Computed values

At the r2SCAN meta-GGA level, Ca2Ga3Mg in No. 166 shows a theoretical density of 4.003 g/cc, a nearest-neighbor distance averaged over all atoms of 2.972 Å, a lattice parameter a of 5.758 Å, a cell parameter along the c axis of 13.59 Å and an average nearest-neighbor distance at the 6-coordinate Ga site of 2.856 Å.
According to r2SCAN meta-GGA, TiTa2Si2C5 in P3m1 has a theoretical density of 7.062 g/cc, a nearest-neighbor distance averaged over all atoms of 1.978 Å, a lattice parameter a of 3.242 Å, a cell parameter along the c axis of 13.59 Å and an average nearest-neighbor distance at the 4-coordinate Ta site of 2.062 Å.
According to r2SCAN meta-GGA, MgSe2Zn in No. 33 has a theoretical density of 4.193 g/cc, a nearest-neighbor distance averaged over all atoms of 2.485 Å, a lattice parameter a of 7.110 Å, a unit-cell edge length b of 8.232 Å, a cell parameter along the c axis of 6.702 Å and a mean interatomic distance between selenium and its 4 nearest neighbouring atoms of 2.517 Å.
According to HSE06 hybrid DFT, Co2GaLiS4 in No. 121 has a theoretical density of 3.413 g/cc, a nearest-neighbor distance averaged over all atoms of 2.312 Å, a lattice parameter a of 5.449 Å, a cell parameter along the c axis of 10.58 Å and an average nearest-neighbor distance at the 4-coordinate S site of 2.337 Å.
According to r2SCAN meta-GGA, HfMgO3 in No. 161 has a theoretical density of 7.333 g/cc, a nearest-neighbor distance averaged over all atoms of 2.034 Å, a lattice parameter a of 5.262 Å, a cell parameter along the c axis of 14.21 Å and an average nearest-neighbor distance at the 3-coordinate Hf site of 2.030 Å.
At the r2SCAN meta-GGA level, AuTiW in No. 164 shows a theoretical density of 14.58 g/cc, a nearest-neighbor distance averaged over all atoms of 2.717 Å, a lattice parameter a of 4.427 Å, a cell parameter along the c axis of 5.752 Å and an average nearest-neighbor distance at the 14-coordinate W site of 2.924 Å.
According to HSE06 hybrid DFT, HgRbTeTl in No. 216 has a theoretical density of 6.957 g/cc, a nearest-neighbor distance averaged over all atoms of 3.632 Å, a lattice parameter a of 8.388 Å and an average nearest-neighbor distance at the 8-coordinate Tl site of 3.632 Å.
At the r2SCAN meta-GGA level, CrNiIrPt in Pmmm shows a theoretical density of 15.60 g/cc, a nearest-neighbor distance averaged over all atoms of 2.626 Å, a lattice parameter a of 3.628 Å, a unit-cell edge length b of 3.798 Å, a cell parameter along the c axis of 3.848 Å and an average nearest-neighbor distance at the 12-coordinate Cr site of 2.658 Å.
At the HSE06 hybrid DFT level, Cd4SSe2Te in No. 7 shows a theoretical density of 5.393 g/cc, a nearest-neighbor distance averaged over all atoms of 2.618 Å, a lattice parameter a of 7.136 Å, a unit-cell edge length b of 7.572 Å, a cell parameter along the c axis of 11.29 Å and a lattice angle β of the conventional cell of 129.2 degrees.
According to r2SCAN meta-GGA, Ge3Si in No. 63 has a theoretical density of 4.631 g/cc, a nearest-neighbor distance averaged over all atoms of 2.402 Å, a lattice parameter a of 7.932 Å, a unit-cell edge length b of 11.22 Å, a cell parameter along the c axis of 3.966 Å and an average nearest-neighbor distance at the 4-coordinate Si site of 2.405 Å.
According to DFT (PBEsol), Cl6FrRu in No. 148 (remark: not the ground state; doubtful) has a theoretical density of 3.970 g/cc.
According to r²SCAN+D3(BJ), CaNa2S2 in No. 164 has a theoretical density of 2.254 g/cc, a nearest-neighbor distance averaged over all atoms of 2.727 Å, a lattice parameter a of 4.273 Å, a cell parameter along the c axis of 6.997 Å and an average distance from the Na site to its first coordination shell of 2.679 Å.
Experiment gives unstrained Mo (bc cubic, Im-3m) a density of 10.2 g/cm³ (293 K). At the r2SCAN meta-GGA level, Mo in Im-3m (+0.5% uniaxial strain along [110]) shows a theoretical density of 10.18 g/cc, a nearest-neighbor distance averaged over all atoms of 2.723 Å, a minimum first-shell distance around Mo of 2.723 Å, a longest Mo bond length in the first coordination shell of 2.736 Å and a mean transverse strain ε_trans of -0.147 %.
According to r2SCAN meta-GGA, LuNbO4 in No. 125 has a theoretical density of 7.859 g/cc, a nearest-neighbor distance averaged over all atoms of 1.958 Å, a lattice parameter a of 5.279 Å, a cell parameter along the c axis of 5.032 Å and a mean interatomic distance between niobium and its 4 nearest neighbouring atoms of 1.888 Å.
According to r2SCAN meta-GGA, YGa4N5 in I4/m has a theoretical density of 6.850 g/cc, a nearest-neighbor distance averaged over all atoms of 2.029 Å, a lattice parameter a of 6.791 Å, a cell parameter along the c axis of 4.602 Å and an average nearest-neighbor distance at the 6-coordinate Y site of 2.304 Å.
According to r2SCAN meta-GGA, MgO3Zn2 in No. 44 has a theoretical density of 4.750 g/cc, a nearest-neighbor distance averaged over all atoms of 1.966 Å, a lattice parameter a of 3.234 Å, a unit-cell edge length b of 9.673 Å, a cell parameter along the c axis of 4.539 Å and a minimum Zn–neighbor distance d_min of 1.977 Å.